{"formula": "Ba3Ge2Si2Te", "sg": "Cm, no. 8", "xc": "r²SCAN+rVV10", "bulk modulus [GPa]": 31}
{"formula": "TlYS2", "sg": "R-3m, no. 166", "xc": "r²SCAN+rVV10", "bulk modulus [GPa]": 53}
{"formula": "C5H6O2N2", "sg": "Ibam", "xc": "r²SCAN+rVV10", "bulk modulus [GPa]": 17}
{"formula": "Na9CaZr24N36", "sg": "Pm", "xc": "r²SCAN", "bulk modulus [GPa]": 133}